When MgIrO4 (P21/c) is calculated with DFT (LDA) (remark: doubtful: it includes the strain energy of another functional's geometry), the formation enthalpy is -1.7 eV/atom. When AlPd2Y3 (P4/mmm, no. 123) is calculated with DFT (r2SCAN), the formation enthalpy is -0.8 eV/atom. When AlGePr (I41md, no. 109) is calculated with DFT (r2SCAN), the formation enthalpy is -0.8 eV/atom. We ran DFT (r2SCAN) on Ba3CaIn4Rh8 (R-3m, no. 166) and found that its formation enthalpy is -0.4 eV/atom.